DFT results

According to hybrid DFT (HSE06), triclinic BeZnSi2Sb3P in P1 has a calculated Eg of 1.2 eV.

At the HSE12+SOC level, trigonal NiAuAl2 in P3m1 shows a calculated Eg of 0.0 eV.

At the DFT (r2SCAN) level, tetragonal NbRu2 in I4/mmm (with the lattice vectors of MoRu2) shows a calculated Eg of 0.0 eV.

At the hybrid DFT (HSE06) level, trigonal MgLaNi2Ge2 in P-3m1 (with the lattice vectors of MgLaNi2Si2) shows a calculated Eg of 0.0 eV.

According to DD-RSH-CAM, PbF3 in Fm-3m has a calculated Eg of 5.3 eV.

At the DFT-LDA level, tetragonal AlB4N5 in I-4m2 (uniaxial [110] strain of +1%) shows a calculated Eg of 3.2 eV.

According to PBEsol+DMFT, tetragonal Co2Ni4In2BC in I4/mmm (with the lattice vectors of Ir2Ni4In2BC) has a calculated Eg of 0.0 eV.

According to hybrid DFT (HSE06), cubic LiYPtSn in F-43m has a calculated Eg of 1.0 eV.